Calculations on the dissociation of adsorbed CH<sub>3</sub>CH<sub>2</sub>I into adsorbed CH<sub>3</sub>CHI and H on Cl-precovered Rh(111) (6.0 Cl atoms per nm²) (1.01 nm² cell) with harmonic transition-state theory on optB88-vdW//rev-vdW-DF2 (remark: the same calculation in rev-vdW-DF2 missed its lab check on clean surfaces' barriers; any barrier to entering the layer is left out) yield a base-10 logarithm of the reaction probability per incident gas molecule at 300 °C, if not blocked by the layer of -3.2.